According to r2SCAN, the (112) surface of BaZn11 [I41/amd] has a surface energy per unit area of 1.06 J/m².

At the r2SCAN level, the (112̄1) hexagonal Zr₃N surface [P6₃22] shows a surface energy per unit area of 1.91 J/m².

At the r²SCAN+rVV10 level, the (041) orthorhombic CsDyCdTe₃ surface [Cmcm] shows a surface energy per unit area of 0.40 J/m².

At the r²SCAN+rVV10 level, the (010) monoclinic GeC₆As₂H₁₈Cl₄ surface [P2₁/c] shows a surface energy per unit area of 0.15 J/m².

At the r²SCAN+rVV10 level, the (010) surface of In2Ga3As3S3 [Pmm2] shows a surface energy per unit area of 0.62 J/m².

At the r2SCAN level, the (21-34) surface of AuSn2P [R-3m] shows a surface energy per unit area of 0.57 J/m².

According to r2SCAN, the (012) o-MoRuP surface has a surface energy per unit area of 2.35 J/m².

According to r2SCAN, the (210) half-Heusler GdPdBi surface has a surface energy per unit area of 1.11 J/m².

At the r2SCAN level, the (211) tetragonal MgTiGa₂ surface [P4/mmm] shows a surface energy per unit area of 1.27 J/m².

According to r2SCAN, the (0001) rhombohedral TlNi₃Se₃ surface [R3̄] (without spin polarization) has a surface energy per unit area of 0.18 J/m².

According to r²SCAN+rVV10, the (113) tetragonal Mg₃MnTe₄ surface [P4̄m2] has a surface energy per unit area of 0.54 J/m².

According to r²SCAN+rVV10, the (110) cubic CaPtSb surface [F4̄3m] has a surface energy per unit area of 0.84 J/m².

At the r2SCAN level, the (201) tetragonal LiMg₆GaO₈ surface [P4/mmm] (remark: may be polar) shows a surface energy per unit area of 1.42 J/m².

According to r2SCAN, the (001) surface of monoclinic strontium aluminate (SrAl₂O₄) [P2₁] (different surface termination) has a surface energy per unit area of 1.42 J/m².

According to r2SCAN, the (110) surface of Zr6Cu16Al7 [Fm-3m] has a surface energy per unit area of 1.93 J/m².

According to r2SCAN, the (010) surface of orthorhombic potassium calcium iodide (KCaI₃) [Cmcm] has a surface energy per unit area of 0.17 J/m².

According to r2SCAN, the (100) tetragonal MgAs₂ surface [I4₁22] has a surface energy per unit area of 0.69 J/m².

At the r2SCAN level, the (116) surface of LiY4Zn3 [I4/mmm] shows a surface energy per unit area of 1.13 J/m².

According to r²SCAN+rVV10, the (118) surface of Ca2ScPt7As3 [I-4m2] has a surface energy per unit area of 1.44 J/m².

At the r2SCAN level, the (100) cubic Bi₃Ga₅O₁₂ surface [Ia3̄d] shows a surface energy per unit area of 1.02 J/m².

At the r2SCAN level, the (113) monoclinic Co₃Ni₈ surface [C2/m] shows a surface energy per unit area of 2.20 J/m².

At the r²SCAN+U level, the (202̄1) hexagonal Cs₃Fe₂F₉ surface [P6₃/mmc] shows a surface energy per unit area of 0.21 J/m².

At the r²SCAN+rVV10 level, the (100) tetragonal TbBiO₂Cl₂ surface [P4mm] shows a surface energy per unit area of 0.96 J/m².

At the r2SCAN level, the (302) tetragonal Ti₅Si₄ surface [P4₁2₁2] shows a surface energy per unit area of 2.14 J/m².